Calculated properties

monoclinic HfO2 in P21/c, In on Hf's site next to In on Hf's site, charge -1, spin 1/2, about C1 symmetry, nucleus: Hf with 7 O at 2.01 to 2.26 Å, 3.65 Å from the atom with the most spin
functional: PBEsol on HSE06 geometries
remark: this charge is never the stable one
integrated spin magnetization in the atom's Voronoi volume: -0.002 electrons

4H-SiC, Mg–P complex (Mg(Si)–P(Si)), 4H polytype, charge 0, spin 1/2, on the quasi-cubic site of Si and the quasi-cubic site of Si, about C1 symmetry, nucleus: Si with 4 C at 1.85 to 1.91 Å, 1.85 Å from the atom with the most spin
functional: r2SCAN on HSE06 geometries
integrated spin magnetization in the atom's Voronoi volume: 0.001 electrons

monoclinic ZrO2, Ta–H complex (Ta(Zr)–H(i)), charge +1, spin 1/2, about C1 symmetry, nucleus: Zr with 7 O at 2.05 to 2.26 Å, 3.54 Å from the atom with the most spin
functional: DD-PBE0 on HSE06 geometries
remark: this charge is never the stable one
integrated spin magnetization in the atom's Voronoi volume: 0.007 electrons